## Pd2TeSe2S (space group P21), (100) surface, 6.1 Å film
DFT (PBEsol) results
surface energy: 0.42 J/m2

## V$_2$Ru$_3$Ge$_2$ (vanadium ruthenium germanide) (space group R3m, No. 160), (11$\bar{2}$0) surface plane, 6.2 Å slab
r2SCAN meta-GGA results
surface energy: 2.25 J/m2

## UPdIn intermetallic (space group P$\bar{6}$2m, No. 189), Ni atom occupying a Pd lattice site (next to 6 In and 3 U), with 16.7% nickel
r2SCAN meta-GGA results
density of states within about 0.4 eV of the Fermi level: 1.116 states/eV per atom
spin polarisation near the Fermi level: 53.69 %
net spin moment of the cell: 15.58 μB
largest spin moment on one atom: 2.475 μB

## Na2CaGeCl6 (space group R3)
HSE06 hybrid DFT results
lattice constant a: 6.975 Å
lattice constant c: 18.63 Å

## Al$_2$Ga$_2$Mn$_3$O$_{12}$Y (space group C2/m, No. 12)
HSE06 hybrid DFT results
remark: not the ground state
formation energy: -2.44 eV/atom

## Sn3PtS8 (space group R-3m), neutral Sn-on-S antisite (next to 1 Pt and 2 Sn), 24-atom cell
HSE06+D3(BJ) results
calculated widest gap near the Fermi level: 0.333 eV
calculated gap between filled and empty levels: 0.333 eV

## TiVGe (titanium vanadium germanide) (space group I4/mmm, No. 139), (001) surface plane, 13.8 Å slab
r2SCAN+D3(BJ) results
work function: 3.42 eV

## RhPt3Pd3 (space group R-3), (10-11) surface, 11.4 Å film
BEEF-vdW results
remark: doubtful: it includes the strain energy of another functional's geometry
surface energy: 1.97 J/m2

## O$_8$Si$_2$Sr$_3$V (space group P$\bar{3}$m1, No. 164), Sn atom occupying a Si lattice site, site fraction 1/6
r2SCAN meta-GGA results
lattice constant a: 5.521 Å
lattice constant c: 7.051 Å
mean distance from the doped site to its 4 nearest neighbours: 1.910 Å
change in volume per atom: 3.118 %

## (010)-oriented CdPb$_3$SeTe$_3$ surface (space group Amm2, No. 38), 8.8 Å slab
DFT (PBEsol) results
ionization energy: 4.76 eV

## Sr$_3$CaZr$_4$O$_{12}$ (strontium calcium zirconium oxide) (space group Pm, No. 6)
rSCAN results
remark: doubtful: it includes the strain energy of another functional's geometry
energy of mixing from SrZrO3 and CaZrO3 in the Pnma structure: 7.012 meV/atom

## In$_2$PbF$_4$ (indium lead fluoride) (space group I4/mmm, No. 139), two-dimensional structure, 1L
HSE06 hybrid DFT results
calculated smallest direct gap: 3.764 eV

## (010)-oriented Al$_3$As$_2$P surface (space group Imm2, No. 44), 17.9 Å slab
MACE-MPA-0+D3(BJ) (machine-learned potential) results
surface energy: 0.88 J/m2

## YPd4Al3 (space group R-3m), Ge substituting for Al (7-fold site), 1 in 12
PET-MAD-S 1.6 (machine-learned potential) results
substitution energy: 0.61 eV

## Ba3ZrRu2O9 (space group P63/mmc)
PBEsol+U results
density of states within about 0.4 eV of the Fermi level: 0.482 states/eV per atom

## LaPdIn$_2$ intermetallic (space group Cmcm, No. 63), (001) surface plane, 11.2 Å slab
r2SCAN+D3(BJ)+SOC results
remark: doubtful: it includes the strain energy of another functional's geometry
surface energy: 1.31 J/m2